NbGa2O4 [Imma]
functional: hybrid DFT (HSE06)
theoretical VBM–CBM gap: 0.0 eV

U2OsC2 (uranium osmium carbide) [I4/mmm], +3.6% biaxial strain in the (001) plane, other dimensions held
functional: DFT (r2SCAN)
net spin moment: 0.4 μB per atom